{"formula": "Si(110):H (1 H per top Si)", "case": "etch step (*Si)(*SiH)2Si(OH) + H2O(g) + NH3(g) → (*Si)(*SiH)Si(OH)2 + *SiH2 + NH3(g) (H2O breaking the Si-Si chain bond, with NH3 as the proton's relay), supercell cross-section 1.25 nm²", "xc": "r²SCAN+rVV10", "remark": "its k-points omit Γ, so the gap may be too wide", "E_LUMO − E_vac of the slab (after the step, any gaseous product desorbed) [eV]": -3.02}